Calculated properties

formula & symmetry & functional & remark & result \\
\hline
tetragonal RbCaH$_2$F & P4/mmm & HSE06 & - & calculated band gap 4.2 eV \\
A15 Cr$_3$Si & - & SevenNet-0 (machine-learned potential) & without LO-TO splitting & highest optical phonon frequency at Γ 301 cm^-1 \\
cubic intermetallic WNi$_3$ & Pm$\bar{3}$n & PET-OMAD-S (machine-learned potential) & - & C11 483.1 GPa; C12 141.0 GPa; C44 -9.77 GPa \\
cubic intermetallic MgTiIrAl & F$\bar{4}$3m & LDA & - & calculated band gap 0.9 eV \\